Compound & System & Theory & Remark & Isotropic ¹⁰³Rh hyperfine coupling a [MHz] & Axial ¹⁰³Rh hyperfine coupling b (A∥ = a + 2b) [MHz] \\
\hline
diamond (carbon) & Rh on a lattice site (RhC), charge 0, spin 1/2, about C3v symmetry, nucleus: Rh with 12 C at 1.83 to 2.57 Å, part of the defect, 1.83 Å from the atom with the most spin & r2SCAN on HSE06 geometries & transition-metal guests' couplings missed their lab check; the orbital term is left out, and may be large & -4.92 & -34.0 \\